Simulation summary

At the DFT (r2SCAN) level, cubic magnesium peroxide (remark: The zero-point shift is larger than 1.5 eV, far beyond any that we have tested, so it's doubtful) shows a hole Fröhlich mass of 4.6 mₑ and an electron Fröhlich mass of 3.3 mₑ.